MnFeZn4 [P4/mmm], +1.6% uniaxial strain along [100] by PBEsol+SOC → near-Fermi-level density of states (DOS, window half-width ≈ 0.2 eV) 0.562 states/eV per atom, maximum local spin moment 2.978 μ_B, maximum absolute local orbital moment 0.069 μ_B
NaCuSe [No. 194] by DFT (PBEsol) → formation energy from the elements -0.60 eV per atom
TiAlSi [No. 63] by DFT (PBEsol) → calculated band gap Eg 0.00 eV
Hf2RhPt3 [No. 99] by DFT (PBEsol) → near-Fermi-level density of states (DOS, window half-width ≈ 0.2 eV) 0.845 states/eV per atom, C11 228.7 GPa, C12 233.7 GPa, C13 174.0 GPa, C33 272.5 GPa, C44 65.02 GPa
Mg2Nb2O7 [C2/m] by HSE06 hybrid DFT → a-axis length 6.561 Å, unit-cell parameter b 8.765 Å, lattice constant c 5.272 Å, mass per unit volume 3.881 g/cm³, mean NN distance 1.879 Å, angle between the a and c axes of the conventional cell 102.1 degrees
Ge3C [P-3m1] by r2SCAN meta-GGA → atomic volume 17.5 Å^3/atom
Sc6GaN7 [No. 148] by r2SCAN meta-GGA → calculated Eg (direct) 1.840 eV
RhAl3S6 [No. 148], uniaxial [0001] strain of -0.8% by DFT-LDA → atomic volume 16.9 Å^3/atom
RuCuBi2O6 [No. 146] by DFT (PBEsol) (remark: not the ground state) → near-Fermi-level density of states (DOS, window half-width ≈ 0.2 eV) 0.604 states/eV per atom, spin polarization P close to the Fermi level -14.42 %, G_VRH 26.08 GPa, Hill Young's modulus EH 69.83 GPa, C11 191.6 GPa, C12 148.2 GPa
LaScP2 [P4/mmm] by mBEEF → atomic volume 23.7 Å^3/atom
Ce2N2Se [No. 164], -1% (0001) biaxial strain by PET-OMat-S (machine-learned potential) → strain energy 2.467 meV/atom, mean biaxial stress (tension positive) -2.127 GPa
Na3LuBr6 [No. 146] by DFT (PBEsol) → atomic volume 29.9 Å^3/atom
ordered Mg0.25Cd0.75Se0.25Te0.75 [No. 160] by DFT-LDA → electron effective mass m* 0.06 mₑ
antifluorite Na2Se [No. 225] by r2SCAN meta-GGA → direction-averaged lattice contribution to the thermal conductivity at 300 K 5.475 W m-1 K-1, isotopically pure lattice thermal conductivity κ_pure at 300 K, averaged over x, y and z 5.545 W m-1 K-1
Nb5Mo3 [P4/mmm] by HSEsol+SOC → atomic volume 16.4 Å^3/atom
Pb3Zn2S4Te [No. 160] by r2SCAN meta-GGA → mass per unit volume 5.610 g/cm³, mean NN distance 2.594 Å, a-axis length 4.077 Å, lattice constant c 62.19 Å, mean Pb-site bond distance (CN = 4) 2.902 Å